Simulation summary

Calculations on YHAt2 (space group P6_3/mmc) with r²SCAN+rVV10 (remark: doubtful: it includes the strain energy of another functional's geometry) yield an energy of formation of -1.38 eV per atom.
Calculations on AuNiIn (space group F-43m) with BEEF-vdW (remark: without LO-TO splitting) yield a top optical phonon of 150 cm⁻¹.
Calculations on Zr2RhNiCu2Al2 (space group P-4m2) with HSE06 yield an energy of formation of -0.63 eV per atom.
Calculations on CrSnO2 (space group P6_3/mmc) ((11-20) in-plane biaxial strain of +0.75%) with PBEsol (remark: doubtful: the average over energy may be far from the value at the Fermi level itself, and can even change the other way) yield a density of states within about 0.2 eV of the Fermi level of 0.149 states/eV per atom and a spin polarisation near the Fermi level of 33.28 %.
With PET-MAD-S 1.6 (machine-learned potential), we obtain for NbRh2Al (space group P4/mmm) a bulk modulus of 196 GPa.
With r²SCAN, we obtain for KYSe2 (space group P-3m1) a static permittivity of 11.4.
With EAM (force field), we obtain for CoW (space group Pm-3m) (remark: not the ground state; without LO-TO splitting) a top optical phonon of 240 cm⁻¹.
Calculations on IrAgCu3 (space group Cm) with HSE06 yield a bulk modulus of 156 GPa.
Calculations on ordered SnS1.5Se0.5 (space group P-3m1) with rVV10 yield a volume of 24.5 Å³ per atom.
Calculations on SrCa2LaNi (space group P4/mmm) with PBEsol yield a bulk modulus of 29 GPa.
Calculations on Al3PAsSb (space group C222) with optB88-vdW (remark: doubtful: it includes the strain energy of another functional's geometry) yield an energy of formation of -0.50 eV per atom.
With PBEsol, we obtain for BaMgSe2 (space group R3m) (remark: doubtful) a mean electron mass of 0.64 electron masses.